Q: What does r2SCAN give for monoclinic Rb4ZnCdPbSn (Cm)?
A: The calculated energy band gap is 0.45 eV.

Q: What does HSE06 give for orthorhombic OsSi2 (Cmce)?
A: The calculated energy band gap is 1.48 eV.
When it is measured, the band gap is 1.4 eV (orthorhombic).

Q: What does HSE06 give for a film with its surfaces parallel to the (10-10) planes of Zr3C2N (around 8 Å thick, {211} surface in the parent cubic setting, substitutional O on the outermost C sites)?
A: The calculated energy band gap is 0.00 eV.

Q: What does HSE12s give for tetragonal LiO2Cl (P42/ncm)?
A: The calculated energy band gap is 4.81 eV.

Task: estimate the HSE06 result for a film with its surfaces parallel to the (110) planes of La3Zn2Al (ca. 13 Å thick, outermost aluminum exchanged for cadmium).
Answer: calculated energy band gap 0.00 eV

Task: estimate the HSEsol result for tetragonal Rb2PoCl6(101) surface (I4/m) (thickness t = 6.0 Å).
Answer: calculated energy band gap 4.40 eV

Q: What does HSE06 give for monoclinic Cu4ZnAl (C2/m)?
A: The calculated energy band gap is 0.00 eV.

Q: What does PBEsol give for trigonal UV2O6(11-20) surface (P-31m) (thickness t = 9.9 Å) (remark: doubtful)?
A: The calculated energy band gap is 0.00 eV.

Q: What does PBEsol give for a film with its surfaces parallel to the (111) planes of YbTl3 (approximately 8 Å thick) (remark: 4f levels left out)?
A: The calculated energy band gap is 0.00 eV.

Q: What does BEEF-vdW give for monoclinic Cu2CdGeSSe3(010) surface (Cm) (thickness t = 8.0 Å)?
A: The calculated energy band gap is 1.02 eV.

Q: What does HSE06 give for hexagonal Pd6AlSn2(10-10) surface (P-62m) (thickness t = 18.2 Å)?
A: The calculated energy band gap is 0.00 eV.

Task: estimate the HSE06 result for rhombohedral Cs3K2AgSb2(11-20) surface (R-3m) (thickness t = 9.3 Å).
Answer: calculated energy band gap 0.58 eV

Q: What does HSE06 give for IrNi (I41/amd)?
A: The calculated energy band gap is 0.00 eV.

Task: estimate the HSE06 result for Ge3Si (I-42d).
Answer: calculated energy band gap 1.06 eV

Task: estimate the HSE06+D3 result for a sheet of Sc2O2ClBr (Pmm2) (3 layers).
Answer: calculated energy band gap 4.70 eV

Task: estimate the WC result for orthorhombic Ti3Ru3Ni2Al2 (Amm2).
Answer: calculated energy band gap 0.00 eV